According to RPBE, the Σ = 5 (310) symmetric tilt boundary about [001] in fcc copper decorated with substitutional bismuth (one Bi atom per 0.20 nm² of boundary, pulled along its normal at 0 K with the lateral lattice held, 40-site bicrystal 3.6 Å across at its narrowest with boundaries 12 Å apart) (remark: not checked against measurements; usually a few % past an instability) has an ideal tensile strength (the highest normal stress) of 10.1 GPa.
According to transition-state theory on HSE06-D3(BJ)//r²SCAN+rVV10, bis(ethylbenzene)molybdenum adsorbed on a full inhibitor layer of bis(dimethylamino)dimethylsilane (bound by SiMe2(NMe2)2 + H* → SiC4H12N* + C2H7N; 2.1 per nm²) on amorphous SiO2 with 4.1 OH per nm² (1.45 nm² cell) (remark: not checked against measurements; one patch of a glass that a learned potential made; the slab has a lower form; with estimated vibrations) has a Arrhenius activation energy of molecular desorption (250 °C) of 0.65 eV, a log10 of the rate constant of molecular desorption in s⁻¹ (150 °C) of 10.7 and a log10 of the rate constant of molecular desorption in s⁻¹ (250 °C) of 12.2.
According to PBEsol + harmonic transition-state theory on rescaled r²SCAN geometries and vibrations, migration of the Cl interstitial in Pt (No. 225) (under 1 bar each of HCl and H2, as if the solution stayed dilute and no compound formed) (remark: not checked against measurements; run without spin, though r2SCAN would give the crystal moments; the small cell strains the interstitial, raising its energy; the small cell strains the saddle, raising its energy) has a log10 of the permeability in atoms/(m s) (100 °C) of -81.7, a log10 of the permeability in atoms/(m s) (400 °C) of -37.6 and a log10 of the permeability in atoms/(m s) (800 °C) of -17.1.
According to r²SCAN+rVV10, o-Hf0.5Zr0.5O2 (Pca2₁, polar) ((111) film at +3% biaxial strain, one quasi-random Hf16Zr16O64 cell, lowest unconstrained path found for polarization reversal in 32 formula units) has a volume per cation site (at the transition state) of 34.44 Å³ and a calculated band gap (at the transition state) of 4.64 eV.